Computed values

Q: What does r2SCAN+SOC give for a (110)-oriented surface of Sc₅Ag₄In intermetallic (P4/mmm, no. 123) (d_slab = 4.8 Å)?
A: The near-Fermi-level density of states (DOS, window half-width ≈ 0.2 eV) is 1.069 states/eV per atom.

Q: What does r2SCAN+SOC give for a (101̄1)-oriented surface of Ta₆V₇ intermetallic (R3̄m, no. 166) (d_slab = 12.8 Å)?
A: The near-Fermi-level density of states (DOS, window half-width ≈ 0.2 eV) is 1.049 states/eV per atom.

Q: What does PBEsol give for a (100)-oriented surface of dysprosium nickel germanide DyNi₂Ge₂ (I4/mmm, no. 139) (d_slab = 4.0 Å)?
A: The near-Fermi-level density of states (DOS, window half-width ≈ 0.2 eV) is 2.018 states/eV per atom, the spin polarization near the Fermi level is -63.94 % and the maximum local spin moment is 4.585 μ_B.

Task: estimate the r2SCAN+SOC result for Ta₈Pt intermetallic (Fmmm, no. 69).
Answer: near-Fermi-level density of states (DOS, window half-width ≈ 0.2 eV) 0.836 states/eV per atom